DFT results

the (101) Ag1 Pd1 Zr4 surface (space group P4/mmm) (t_film = 12.6 Å) was studied in HSE, where its computed bandgap equals 0.00 eV. ordered Hf0.25Zr0.75As0.0625P0.9375 (space group I4/mmm) was studied in r²SCAN, where its density of states within about 0.4 eV of the Fermi energy equals 0.435 states/eV per atom. Within DFT-LDA, the (100) surface of sodium iodate (NaIO3) (space group Pnma) (t_film = 12.8 Å) (remark: doubtful: it includes the strain energy of another functional's geometry) is found to have a surface energy per unit area of 0.52 J m⁻². The (100) surface of InGa2Al3P6 (space group C2) (5.9 Å film) was studied in N12-SX, where its CBM depth below vacuum equals 4.82 eV. Within HSEsol+SOC, the (100) Cs1 F7 H1 I1 surface (space group P-1) (t_film = 10.2 Å) is found to have a computed bandgap of 5.78 eV. the (010) Co3 Cu3 Ta2 surface (space group Cm) (t_film = 7.2 Å) was studied in DFT-LDA, where its density of states within about 0.2 eV of the Fermi energy equals 1.013 states/eV per atom, its spin polarization around the Fermi energy equals -6.34 % and its largest local magnetic moment (spin contribution) equals 0.758 Bohr magnetons. Within HSE, the (11-20) surface of SnGe3 (space group R-3) (5.2 Å film) (remark: doubtful: it includes the strain energy of another functional's geometry) is found to have a surface energy per unit area of 0.59 J m⁻². The (010) surface of FeCo3Pd3 (space group Imm2) (8.9 Å film) was studied in HSE, where its computed bandgap equals 0.00 eV. Within r2SCAN+SOC, the neutral point defect Si_{Ta} in Hf1 Si2 Ta2 W1 (space group Fmm2) (supercell of 36 atoms) is found to have a density of states within about 0.4 eV of the Fermi energy of 0.516 states/eV per atom. Within r²SCAN, BaMgAl2Si (space group Imm2) is found to have a density of states within about 0.2 eV of the Fermi energy of 0.252 states/eV per atom. Al2 Au1 La1 (space group C2/m) was studied in EV93, where its density of states within about 0.4 eV of the Fermi energy equals 0.533 states/eV per atom. Within r²SCAN, the neutral point defect v_{Ga} (next to 4 As) in ordered In0.5Ga0.5As0.75Sb0.25 (space group Pmm2) (pure-element reservoirs, 32-atom supercell) (remark: doubtful) is found to have a formation energy of 2.91 eV. Within r²SCAN, Ge substituting for Al in AlVO4 (space group F-43m) (25% Ge) is found to have a computed largest eigenvalue gap in the neighborhood of the Fermi level of 3.454 eV and a computed HOMO-LUMO gap of 0.000 eV. A sheet of KOsOCl4 (space group C2/m) (1 layer) was studied in vdW-DF2 (remark: doubtful), where its density of states within about 0.2 eV of the Fermi energy equals 1.136 states/eV per atom and its largest local magnetic moment (spin contribution) equals 0.002 Bohr magnetons. the (100) Au1 Rb3 Sn4 surface (space group Pmmn) (t_film = 17.7 Å) was studied in r²SCAN, where its surface energy per unit area equals 0.27 J m⁻². Within HSE, the point defect Pd_{Ru} in Mg2 Pt9 Ru1 (space group P4/mmm) (1 in every 4 substituted) (remark: doubtful) is found to have a substitution energy E_sub of -0.43 eV. Within r²SCAN, the (110) Fe1 Ga3 Sc4 surface (space group P4/mmm) (t_film = 9.1 Å) is found to have an average nearest-neighbor distance ⟨d_NN⟩ of 2.780 Å, an extent of the slab's atomic coordinates along the surface normal of 7.179 Å and a closest atom–atom distance of 2.635 Å. the (111) Ni1 Rh3 surface (space group Pm-3m) (t_film = 4.3 Å) was studied in GGA-PBEsol, where its spin polarization around the Fermi energy equals -3.90 % and its largest local magnetic moment (spin contribution) equals 0.784 Bohr magnetons. Al9 Ca1 Sr4 (space group R-3m) was studied in SevenNet-0 (machine-learned potential), where its E_f equals -0.26 eV atom⁻¹. Within SevenNet-0+D3(BJ) (machine-learned potential), Au3 K1 Li2 P2 (space group R-3m) is found to have an average volume per atom of 20.2 Å³ per atom. Within PET-OMat-S (machine-learned potential), the neutral point defect Cu_{Ni} (site 1 of 2) in Co1 Cu1 Ni2 (space group I-4m2) (pure-element reservoirs, 36-atom supercell) is found to have a formation energy of 0.15 eV. Within HSE, Pd1 Sb2 Zr1 (space group P4/nmm) is found to have a density of states within about 0.2 eV of the Fermi energy of 0.288 states/eV per atom. Within r2SCAN-L, Cu replacing B in c-BP (substituted fraction x = 1/27) (remark: doubtful) is found to have a M_tot per cell of 0.294 Bohr magnetons and a largest local magnetic moment (spin contribution) of 0.047 Bohr magnetons. The neutral point defect v_{Co} (site 2 of 7) in Co7 Ge2 Pd1 Si2 (space group Pm) (supercell of 24 atoms) was studied in HSE, where its density of states within about 0.4 eV of the Fermi energy equals 0.205 states/eV per atom, its spin polarization around the Fermi energy equals 7.56 %, its M_tot per cell equals 16.77 Bohr magnetons and its largest local magnetic moment (spin contribution) equals 1.877 Bohr magnetons.